(0001) surface of β-Si$_{3}$N$_{4}$ covered by 6.0 NH$_{2}$ and 6.0 NH per nm², reaction N-H* + HfI4 → N-HfI3* + HI (first ligand exchange), 1.50 nm² supercell
functional: RPBE//r²SCAN+rVV10
remark: r2SCAN+rVV10 missed its lab check on barriers; a lower path may exist
transition-state energy (relative to the separated reactants): 1.04 eV
reverse barrier (from an intermediate): 0.46 eV

bare (110) face of molybdenum, reaction Si(OH)(OtBu)3 → Si(OH)(OtBu)2* + OtBu* (Si(OH)(OtBu)3 = tris(tert-butoxy)(hydroxy)silane), surface cell area 1.12 nm²
functional: r²SCAN+rVV10
remark: this method missed its lab check on barriers; crowded by its periodic images
transition-state energy (relative to the separated reactants): -1.68 eV

bare (110) face of tungsten, reaction Mo(C6H6)2 → Mo(C6H6)* + C6H6*, surface cell area 1.13 nm²
functional: RPBE//r²SCAN+rVV10
remark: r2SCAN+rVV10 missed its lab check on barriers; a higher saddle may lie on the way; a structure isn't fully relaxed; crowded by its periodic images
transition-state energy (relative to the separated reactants): -0.50 eV

amorphous SiO$_{2}$ surface with an OH density of 4.1 nm⁻², reaction [C5H9O2]* + MoCl5 → Cl* + [C5H9O2]MoCl4 at a full inhibitor layer of pivalic acid (bound by tBuCOOH + OH* → C5H9O2* + H2O; 2.8 per nm²), surface cell area 1.45 nm²
functional: optB88-vdW//r²SCAN+rVV10
remark: not checked against measurements; an unconfirmed saddle; one patch of a glass that a learned potential made; the slab has a lower form
transition-state energy (relative to the separated reactants): -0.12 eV
activation barrier (from the adsorbed state): 1.00 eV

m-ZrO$_{2}$(-111) hydroxylated with 4.5 bridging OH nm⁻², reaction O-H* + MoO2Cl2 → O-MoO2Cl* + HCl at a full inhibitor layer of (dimethylamino)trimethylsilane (bound by SiMe3(NMe2) + H* → SiC3H9* + C2H7N; 3.0 per nm²), surface cell area 1.33 nm²
functional: optB88-vdW//r²SCAN+rVV10
remark: not checked against measurements; from a constrained structure, not a true saddle; the top may be a constrained point on the way into the layer
transition-state energy (relative to the separated reactants): 0.83 eV
shift of the transition-state energy by the inhibitor (inhibited less uninhibited surface, each at its best site): 2.69 eV

bare TiN(100), reaction MoCl5 → MoCl4* + Cl* at a full inhibitor layer of 1-hexyne (bound by BuCCH → C6H9* + ½ H2; 5.6 per nm²), 1.78 nm² cell
functional: rev-vdW-DF2//r²SCAN+rVV10
remark: not checked against measurements; the inhibitors move aside, over an unknown barrier; the top may be a constrained point on the way into the layer
transition-state energy (relative to the separated reactants): 0.23 eV
shift of the transition-state energy by the inhibitor (inhibited less uninhibited surface, each at its best site): 5.06 eV

bare (0001) face of ruthenium, reaction HfCp(NMe2)3 → C11H22HfN3* + H* (by C-H scission; HfCp(NMe2)3 = (cyclopentadienyl)tris(dimethylamido)hafnium) at a full inhibitor layer of trimethylamine (bound by NMe3 → C3H8N* + ½ H2; 3.2 per nm²), less one molecule per cell,, surface cell area 1.57 nm²
functional: optB88-vdW//r²SCAN+rVV10
remark: not checked against measurements
transition-state energy (relative to the separated reactants): -0.52 eV
activation barrier (from the adsorbed state): 0.67 eV
shift of the transition-state energy by the inhibitor (inhibited less uninhibited surface, each at its best site): 1.66 eV
reaction energy (from the separated reactants to the adsorbed products): -1.10 eV

amorphous Al2O3 with 7.2 OH per nm², reaction O-[C4H12NSi]* + Mo(NtBu)2(NMe2)2 → O-Mo(NtBu)2(NMe2)* + [C4H12NSi]NMe2 (Mo(NtBu)2(NMe2)2 = bis(tert-butylimido)bis(dimethylamido)molybdenum) at a full inhibitor layer of bis(dimethylamino)dimethylsilane (bound by SiMe2(NMe2)2 + H* → SiC4H12N* + C2H7N; 1.8 per nm²), 1.11 nm² cell
functional: rev-vdW-DF2//r²SCAN+rVV10
remark: not checked against measurements; a higher saddle may lie on the way; an unconfirmed saddle; one patch of a glass that a learned potential made; the slab has a lower form
transition-state energy (relative to the separated reactants): 2.91 eV

amorphous SiCN:H dielectric whose H atomic fraction is 39% (represented by Si$_{36}$N$_{22}$C$_{28}$H$_{54}$), reaction Si-C + H2 → Si-H + H-C of one molecule with one Si-C bond, lowest located in a site search for this bond type
functional: r²SCAN on r²SCAN+rVV10 geometries
remark: barely checked against measurements; the glass is a bond-switching model; probably about 0.2 eV too low, to judge by coupled cluster on molecules
transition-state energy (relative to the free gas and the empty glass): 1.84 eV

amorphous carbon-doped silicon oxide (SiCOH) with a methyl/Si molar ratio of unity (represented by Si$_{22}$C$_{22}$O$_{33}$H$_{66}$), reaction Si-O + H2 → Si-H + H-O of one molecule with one Si-O bond, single typical site: bond length 1.63 Å, Si under attack with 3 O and 1 C neighbors, departing O with 2 Si neighbors and a bond angle of 148°
functional: rev-vdW-DF2 on r²SCAN+rVV10 geometries
remark: barely checked against measurements; the glass is a bond-switching model; probably about 0.2 eV too low, to judge by coupled cluster on molecules
transition-state energy (relative to the free gas and the empty glass): 2.60 eV
activation barrier (from the molecule's lowest state beside the bond): 2.56 eV

amorphous HfO$_{2}$ surface with an OH density of 6.7 nm⁻², reaction [C6H6N]* + HfCl4 → Cl* + [C6H6N]HfCl3 at a full inhibitor layer of aniline (bound by aniline + OH* → C6H6N* + H2O; 4.2 per nm²), surface cell area 1.19 nm²
functional: optB88-vdW//r²SCAN+rVV10
remark: not checked against measurements; from a constrained structure, not a true saddle; one patch of a glass that a learned potential made
transition-state energy (relative to the separated reactants): 0.54 eV
activation barrier (from the adsorbed state): 1.18 eV

p-OSG (SiCOH) with 2 CH3 per 3 Si (cell composition Si$_{27}$C$_{18}$O$_{45}$H$_{54}$), reaction Si-O + HF → Si-F + H-O of one molecule with one Si-O bond, lowest located in a site search for this bond type
functional: r²SCAN on r²SCAN+rVV10 geometries
remark: barely checked against measurements; the glass is a bond-switching model; probably about 0.2 eV too low, to judge by coupled cluster on molecules
transition-state energy (relative to the free gas and the empty glass): 0.74 eV